{"formula": "hexagonal Sr₃In₄Ga₂As₆ (strontium indium gallium arsenide)", "sg": "P6₃mc, no. 186", "xc": "r2SCAN", "shear modulus G [GPa]": 35, "E-modulus [GPa]": 86}
{"formula": "tetragonal TiNb₂Se (titanium niobium selenide)", "sg": "P4/nmm, no. 129", "xc": "r2SCAN", "shear modulus G [GPa]": 37, "E-modulus [GPa]": 92}
{"formula": "tetragonal Fe₂Ga₂AlN₅ (iron gallium aluminum nitride)", "sg": "I4̄m2, no. 119", "xc": "r2SCAN", "shear modulus G [GPa]": 90, "E-modulus [GPa]": 234}
{"formula": "trigonal Nd₃ON₂", "sg": "P3̄m1, no. 164", "xc": "r2SCAN", "shear modulus G [GPa]": 93, "E-modulus [GPa]": 229}
{"formula": "orthorhombic Ca₃ReN₃ (calcium rhenium nitride)", "sg": "Cmcm, no. 63", "xc": "r2SCAN", "shear modulus G [GPa]": 60, "E-modulus [GPa]": 148}
{"formula": "trigonal GaIrSe₃ (gallium iridium selenide)", "sg": "P3̄m1, no. 164", "xc": "r2SCAN+rVV10", "shear modulus G [GPa]": 27, "E-modulus [GPa]": 68}
{"formula": "CsZn2SiAs3", "sg": "P42/mmc", "xc": "r2SCAN", "shear modulus G [GPa]": 24, "E-modulus [GPa]": 63}
{"formula": "tetragonal SrO₂ (strontium oxide)", "sg": "I4/mmm, no. 139", "xc": "r2SCAN", "shear modulus G [GPa]": 49, "E-modulus [GPa]": 124}
{"formula": "hexagonal Ni₂Ge (nickel germanide)", "sg": "P6̄2m, no. 189", "xc": "r2SCAN", "shear modulus G [GPa]": 57, "E-modulus [GPa]": 156}
{"formula": "hexagonal intermetallic MnCu₃", "sg": "P6₃/mmc, no. 194", "xc": "r2SCAN", "shear modulus G [GPa]": 50, "E-modulus [GPa]": 134}
{"formula": "L10 MnGa", "sg": "P4/mmm", "xc": "r2SCAN", "shear modulus G [GPa]": 67, "E-modulus [GPa]": 165}
{"formula": "Be4MoO7", "sg": "F-43m", "xc": "r2SCAN", "shear modulus G [GPa]": 115, "E-modulus [GPa]": 291}
{"formula": "rhombohedral AlHfTe₃ (aluminum hafnium telluride)", "sg": "R3̄, no. 148", "xc": "r2SCAN", "shear modulus G [GPa]": 13, "E-modulus [GPa]": 33}
{"formula": "CsCuO", "sg": "I41/acd", "xc": "r2SCAN+U", "shear modulus G [GPa]": 8, "E-modulus [GPa]": 21}
{"formula": "Cd2SnP2Se", "sg": "I-4m2", "xc": "r2SCAN", "shear modulus G [GPa]": 24, "E-modulus [GPa]": 63}
{"formula": "LaRuB4", "sg": "Pbam", "xc": "r2SCAN", "shear modulus G [GPa]": 158, "E-modulus [GPa]": 376}
{"formula": "orthorhombic Hf₂V₂O₉ (hafnium vanadium oxide)", "sg": "Cmce, no. 64", "xc": "r2SCAN+U", "shear modulus G [GPa]": 53, "E-modulus [GPa]": 139}
{"formula": "orthorhombic Fe₅CoB₂ (iron cobalt boride)", "sg": "Pmmm, no. 47", "xc": "r2SCAN", "shear modulus G [GPa]": 132, "E-modulus [GPa]": 328}
{"formula": "hexagonal DyAlO₃ (dysprosium aluminum oxide)", "sg": "P6₃/mmc, no. 194", "xc": "r2SCAN", "shear modulus G [GPa]": 91, "E-modulus [GPa]": 235}
{"formula": "cubic Ba₂BiO (barium bismuth oxide)", "sg": "Fd3̄m, no. 227", "xc": "r2SCAN+rVV10", "shear modulus G [GPa]": 12, "E-modulus [GPa]": 33}
{"formula": "tetragonal CuZnSe₂ (copper zinc selenide)", "sg": "I4̄2d, no. 122", "xc": "r2SCAN", "shear modulus G [GPa]": 15, "E-modulus [GPa]": 43}
{"formula": "hexagonal TiW₂C₃ (titanium tungsten carbide)", "sg": "P6₃/mmc, no. 194", "xc": "r2SCAN", "shear modulus G [GPa]": 256, "E-modulus [GPa]": 619}
{"formula": "triclinic Be₂(BO₃)(OH)·H₂O", "sg": "P1, no. 1", "xc": "r2SCAN", "shear modulus G [GPa]": 50, "E-modulus [GPa]": 124}
{"formula": "monoclinic SrNd₂Te₄ (strontium neodymium telluride)", "sg": "P2/m, no. 10", "xc": "r2SCAN+rVV10", "shear modulus G [GPa]": 21, "E-modulus [GPa]": 51}